According to r2SCAN meta-GGA, Sr5Ge2Sb (I4/mcm) has a cell volume per atom of 33.7 Å³/atom.